Compound, Case, Functional, Remark, Result
gaseous Al(OiPr)3, name: triisopropoxoaluminium, binary-encounter-Bethe (BEB) theory on Hartree-Fock orbitals with an ωB97M-V threshold, this method missed its lab check, peak total electron-impact ionization cross section 30.3 Å²
gaseous Si(OH)2(OMe)2, name: dihydroxydimethoxysilane, binary-encounter-Bethe (BEB) theory on Hartree-Fock orbitals with an ωB97M-V threshold, this method missed its lab check, peak total electron-impact ionization cross section 13.9 Å²
gaseous CrF4, name: chromium tetrafluoride, binary-encounter-Bethe (BEB) theory on G0W0 levels//ωB97X-D3(BJ), not checked against measurements, peak total electron-impact ionization cross section 7.86 Å²; electron energy at the peak of the ionization cross section 121 eV
gaseous IrF2(NH2), name: amidodifluoroiridium, binary-encounter-Bethe (BEB) theory on G0W0 levels//ωB97X-D3(BJ), not checked against measurements, peak total electron-impact ionization cross section 11.6 Å²; electron energy at the peak of the ionization cross section 88 eV
gaseous MoCp2Me, name: bis(cyclopentadienyl)(methyl)molybdenum, binary-encounter-Bethe (BEB) theory on G0W0 levels//ωB97X-D3(BJ), not checked against measurements, peak total electron-impact ionization cross section 35.8 Å²; electron energy at the peak of the ionization cross section 68 eV
gaseous Ti(OMe)4(OMe2), name: (dimethyl ether)tetramethoxotitanium, binary-encounter-Bethe (BEB) theory on Hartree-Fock orbitals with an ωB97M-V threshold, not checked against measurements, peak total electron-impact ionization cross section 27.4 Å²; electron energy at the peak of the ionization cross section 86 eV
gaseous SiH(NH2)2, name: diamidohydridosilicon, binary-encounter-Bethe (BEB) theory on G0W0 levels//ωB97X-D3(BJ), this method missed its lab check, peak total electron-impact ionization cross section 9.69 Å²
gaseous Ga(tBu)3, name: tris(tert-butyl)gallium, binary-encounter-Bethe (BEB) theory on Hartree-Fock orbitals with an ωB97M-V threshold, this method missed its lab check, peak total electron-impact ionization cross section 35.4 Å²
gaseous TiF(NH3), name: amminefluorotitanium, binary-encounter-Bethe (BEB) theory on G0W0 levels//ωB97X-D3(BJ), not checked against measurements; a ground state's spin is unsure, peak total electron-impact ionization cross section 10.1 Å²; electron energy at the peak of the ionization cross section 78 eV
gaseous GaMe(NH2)2, name: diamido(methyl)gallium, binary-encounter-Bethe (BEB) theory on G0W0 levels//ωB97X-D3(BJ), this method missed its lab check, peak total electron-impact ionization cross section 12.0 Å²
gaseous VCl3(OSiMe3), name: trichloro(trimethylsiloxo)vanadium, binary-encounter-Bethe (BEB) theory on Hartree-Fock orbitals with an ωB97M-V threshold, not checked against measurements; its ionization threshold is unsure, peak total electron-impact ionization cross section 24.0 Å²; electron energy at the peak of the ionization cross section 76 eV
gaseous BHCl2, name: dichloroborane, binary-encounter-Bethe (BEB) theory on G0W0 levels//ωB97X-D3(BJ), this method missed its lab check, peak total electron-impact ionization cross section 8.74 Å²